Calculations on W3MoO12 (Pmm2) (biaxial ε∥ = -3%, (001) plane) with PET-OMat-S (machine-learned potential) yield an energy relative to the unstrained cell of 35.85 meV/atom and a mean in-plane stress, positive in tension of -13.08 GPa.

Calculations on tetragonal BaTiO3 (P4mm) (+3% biaxial strain in the (110) plane) with MACE-MPA-0+D3(BJ) (machine-learned potential) yield an energy relative to the unstrained cell of 18.25 meV/atom and a mean in-plane stress, positive in tension of 6.939 GPa.

Calculations on In2GaAlO6 (P-6m2) (biaxial ε∥ = -2.25%, (0001) plane) with PBEsol yield an energy relative to the unstrained cell of 13.07 meV/atom and a mean in-plane stress, positive in tension of -8.306 GPa.

Calculations on GaAl4P5 (Imm2) (-0.5% uniaxial strain along [010]) with GFN1-xTB (tight binding) yield an energy relative to the unstrained cell of 0.169 meV/atom and a uniaxial stress, positive in tension of -0.517 GPa.

Calculations on Cd2SSe (P3m1) (under uniaxial strain of +3% in the [0001] direction, other dimensions fixed) with revTPSS yield an energy relative to the unstrained cell of 5.407 meV/atom and a uniaxial stress, positive in tension of 2.302 GPa.

Calculations on Sr2NbTiO6 (P4/mmm) (+4.5% biaxial strain in (001), no Poisson relaxation) with PET-OMAD-S (machine-learned potential) yield an energy relative to the unstrained cell of 60.43 meV/atom and a mean in-plane stress, positive in tension of 15.51 GPa.

With PBEsol, we obtain for In2Ga3AlAs6 (P1) (biaxial ε∥ = +2.4%, (001) plane) (remark: doubtful: it relaxed to a cell whose proportions differ from the given one's by over 8%) an energy relative to the unstrained cell of 11.84 meV/atom and a mean in-plane stress, positive in tension of 3.175 GPa.

Calculations on copper gallium diselenide (CuGaSe2) (P4/mmm) (under uniaxial strain of +3% in the [001] direction, other dimensions fixed) with PET-MAD-S 1.6 (machine-learned potential) yield an energy relative to the unstrained cell of 6.119 meV/atom and a uniaxial stress, positive in tension of 3.349 GPa.

Calculations on Ge3Si5 (P3m1) (strained +5.4% in shear between [1-100] and [11-20]) with PET-OMat-S (machine-learned potential) yield an energy relative to the unstrained cell of 10.23 meV/atom and a shear stress of 2.843 GPa.

With LDA, we obtain for Mo2SSe3 (P3m1) (biaxial ε∥ = -1.5%, (0001) plane) an energy relative to the unstrained cell of 6.886 meV/atom and a mean in-plane stress, positive in tension of -3.916 GPa.

With PET-MAD-S 1.6 (machine-learned potential), we obtain for L10 TiGa (biaxial ε∥ = -2.4%, (001) plane) an energy relative to the unstrained cell of 12.01 meV/atom and a mean in-plane stress, positive in tension of -5.558 GPa.

Calculations on Ba2ZrTiO6 (Amm2) (+3% biaxial strain in (001), no Poisson relaxation) with rigid-ion Morse (force field) (remark: doubtful) yield an energy relative to the unstrained cell of 29.09 meV/atom and a mean in-plane stress, positive in tension of 10.42 GPa.

Calculations on Sn4SiGe3 (P3m1) (biaxial ε∥ = +1.5%, (0001) plane) with PET-MAD-S 1.6 (machine-learned potential) yield an energy relative to the unstrained cell of 4.238 meV/atom and a mean in-plane stress, positive in tension of 1.573 GPa.

Calculations on orthorhombic MgGeN2 (Pna21) (-0.75% biaxial strain in the (001) plane) with PET-OMAD-S (machine-learned potential) yield an energy relative to the unstrained cell of 1.353 meV/atom and a mean in-plane stress, positive in tension of -2.484 GPa.

Calculations on lithium cuprate (Li2CuO2) (C2/c) (-1.5% [100] uniaxial strain) with SevenNet-0 (machine-learned potential) yield an energy relative to the unstrained cell of 0.632 meV/atom and a uniaxial stress, positive in tension of -1.261 GPa.

With MACE-MPA-0+D3(BJ) (machine-learned potential), we obtain for InGa5As6 (Pmm2) (strained +6.75% in shear between [001] and [100]) an energy relative to the unstrained cell of 15.09 meV/atom and a shear stress of 2.991 GPa.

With PBE, we obtain for SnGeO4 (Cmmm) (-1.5% uniaxial strain along [010]) an energy relative to the unstrained cell of 3.179 meV/atom and a uniaxial stress, positive in tension of -5.768 GPa.

With CHGNet 0.3.0 (machine-learned potential), we obtain for Mg6CdZnSe8 (Cmmm) (biaxial ε∥ = -0.5%, (100) plane) an energy relative to the unstrained cell of 0.263 meV/atom and a mean in-plane stress, positive in tension of -0.409 GPa.

Calculations on Zn8S2Se3Te3 (Pm) (biaxial ε∥ = -4.5%, (001) plane) with Stillinger-Weber (force field) yield an energy relative to the unstrained cell of 59.73 meV/atom and a mean in-plane stress, positive in tension of -9.172 GPa.

Calculations on gallium phosphate (GaPO4) (I-4) (under uniaxial strain of +3.6% in the [110] direction, other dimensions fixed) with r2SCAN yield an energy relative to the unstrained cell of 1.920 meV/atom and a uniaxial stress, positive in tension of 1.570 GPa.

Calculations on Ga2Al4PAs5 (P3m1) (+2.4% shear strain between [0001] and [1-100]) with GFN1-xTB (tight binding) yield an energy relative to the unstrained cell of 0.972 meV/atom and a shear stress of 0.579 GPa.

Calculations on MgZnO2 (Pmn2_1) (under uniaxial strain of +3% in the [001] direction, other dimensions fixed) with MACE-MPA-0 (machine-learned potential) yield an energy relative to the unstrained cell of 6.164 meV/atom and a uniaxial stress, positive in tension of 5.349 GPa.

With B3LYP, we obtain for SnOS (P213) (+1% uniaxial strain along [110]) (remark: doubtful: it includes the strain energy of another functional's geometry) an energy relative to the unstrained cell of 0.028 meV/atom.

With GFN1-xTB (tight binding), we obtain for WSSe (P-3m1) (-2.4% [1-100] uniaxial strain) an energy relative to the unstrained cell of 6.468 meV/atom and a uniaxial stress, positive in tension of -4.934 GPa.

Calculations on B27 iron monoboride (+2.4% biaxial strain in (001), no Poisson relaxation) with SevenNet-l3i5 (machine-learned potential) yield an energy relative to the unstrained cell of 15.58 meV/atom and a mean in-plane stress, positive in tension of 12.34 GPa.

With PBEsol, we obtain for yttrium orthoaluminate (YAlO3) (R32) (-2% [0001] uniaxial strain) an energy relative to the unstrained cell of 2.427 meV/atom and a uniaxial stress, positive in tension of -3.314 GPa.

Calculations on Zr4CN3 (Pm-3m) (-1.2% biaxial strain in the (001) plane) with PET-MAD-S 1.6 (machine-learned potential) yield an energy relative to the unstrained cell of 6.111 meV/atom and a mean in-plane stress, positive in tension of -6.842 GPa.

With PBEsol, we obtain for Sr2Nb2O7 (Cmc21) (-1.5% biaxial strain in the (100) plane) an energy relative to the unstrained cell of 3.621 meV/atom and a mean in-plane stress, positive in tension of -2.588 GPa.

Calculations on BaCaZr2O6 (Imm2) (-0.75% [100] uniaxial strain) with PET-OMat-S (machine-learned potential) yield an energy relative to the unstrained cell of 0.529 meV/atom and a uniaxial stress, positive in tension of -1.567 GPa.

With PBEsol, we obtain for GaAl3O6 (Cm) (+1.5% biaxial strain in the (001) plane) an energy relative to the unstrained cell of 4.843 meV/atom and a mean in-plane stress, positive in tension of 5.594 GPa.

Calculations on hexagonal delafossite copper scandium oxide (biaxial ε∥ = -3%, (0001) plane) with PBE yield an energy relative to the unstrained cell of 17.81 meV/atom and a mean in-plane stress, positive in tension of -7.296 GPa.

With LDA, we obtain for WMoS4 (P-6m2) (biaxial ε∥ = +1.5%, (0001) plane) (remark: doubtful: it includes the strain energy of another functional's geometry) an energy relative to the unstrained cell of 14.87 meV/atom.